Computed values

HSE06 run on In8P5Sb3 [Pm], Te substituting for Sb (site 1 of 3), 1 in 6 (remark: doubtful: it includes the strain energy of another functional's geometry) finished: substitution energy = 0.1 eV
r2SCAN run on Al4Ga2N3As3 [P3m1], substitutional Se impurity at the As site (next to 1 Al and 3 Ga), 1 in 9 finished: substitution energy = 0.1 eV
PBEsol run on Mo4VGeSi2 [C2/c], substitutional Zn impurity at the Ge site, 1 in 4 finished: substitution energy = 0.1 eV
SevenNet-l3i5 (machine-learned potential) run on MgCu2 [P63/mmc], Mn substituting for Mg, 1 in 12 finished: substitution energy = 0.9 eV
optPBE-vdW run on D03 GaFe3 [Fm-3m], substitutional As impurity at the Fe site (next to 4 Fe and 4 Ga), 1 in 24 (remark: doubtful: it includes the strain energy of another functional's geometry) finished: substitution energy = 1.1 eV
optPBE-vdW run on Sr-Y-Ag compound Sr2YAg2 [P4/mbm], substitutional In impurity at the Ag site, 1 in 12 (remark: doubtful: it includes the strain energy of another functional's geometry) finished: substitution energy = -0.1 eV
PET-OMAD-S (machine-learned potential) run on La-Pt-In-Ga compound La2Pt3InGa4 [C222], substitutional Cd impurity at the Ga site (site 1 of 3), 1 in 12 (remark: doubtful: it relaxed to a cell whose proportions differ from the given one's by over 8%) finished: substitution energy = 0.9 eV
HSE06 run on Sc8GeAs5 [I-4], Lu substituting for Sc (site 2 of 2), 1 in 16 finished: substitution energy = 0.2 eV
PBEsol run on SC16 gallium monoarsenide, substitutional P impurity at the As site, 1 in 16 finished: substitution energy = -0.1 eV
mBEEF run on In4As3Sb [P-4m2], substitutional Te impurity at the As site (site 2 of 2), 1 in 12 (remark: doubtful: it includes the strain energy of another functional's geometry) finished: substitution energy = 0.1 eV
PBEsol run on gallium aluminum nitride Ga3Al4N7 [C2/m], substitutional Pb impurity at the Al site (site 2 of 2), 1 in 16 finished: substitution energy = 7.8 eV
PBEsol run on fluorite-type Sn2Pt, substitutional Pb impurity at the Pt site, 1 in 8 (remark: doubtful) finished: substitution energy = 3.2 eV
SevenNet-l3i5 (machine-learned potential) run on Ba3SrPt [R-3m], Ca substituting for Sr, 1 in 7 finished: substitution energy = 0.0 eV
PET-OMat-S (machine-learned potential) run on scandium indium telluride ScInTe3 [Cc], substitutional Bi impurity at the Te site (next to 1 In and 2 Sc), 1 in 18 (remark: doubtful: it includes the strain energy of another functional's geometry) finished: substitution energy = 1.8 eV
MS0 run on hafnium titanium sulfide Hf3TiS8 [P2], substitutional Lu impurity at the Hf site (site 2 of 3), 1 in 6 (remark: doubtful: it includes the strain energy of another functional's geometry) finished: substitution energy = 0.3 eV
r2SCAN+D4 run on Sb2Se2Te [R-3m], substitutional I impurity at the Te site, 1 in 7 finished: substitution energy = 0.0 eV
HSE06 run on RuH [Fm-3m], Mn substituting for Ru, 1 in 16 finished: substitution energy = -0.7 eV
rVV10 run on Bi2Sb4Se3Te6 [P1], As substituting for Se (next to 1 Bi and 5 Sb), 1 in 6 finished: substitution energy = 1.2 eV
r2SCAN run on HgCd3Se2Te2 [Amm2], substitutional P impurity at the Te site, 1 in 8 finished: substitution energy = 1.6 eV
TM run on Pd-Al compound Pd3Al [I4/mcm], substitutional Pb impurity at the Al site, 1 in 8 (remark: doubtful: it includes the strain energy of another functional's geometry) finished: substitution energy = 1.6 eV
HSE06 run on In4PAs2Sb [I-4], substitutional N impurity at the As site (site 2 of 2), 1 in 8 finished: substitution energy = 2.4 eV
r2SCAN run on Mo-Cr compound Mo4Cr3 [I4/mmm], substitutional Fe impurity at the Cr site (8-fold site), 1 in 15 finished: substitution energy = 0.3 eV
PBEsol run on FeK2C4O4 [Fddd], substitutional Rh impurity at the Fe site, 1 in 4 finished: substitution energy = 3.0 eV
PBEsol run on IrGe4 [P3121], Ta substituting for Ge (site 2 of 3), 1 in 24 finished: substitution energy = 0.9 eV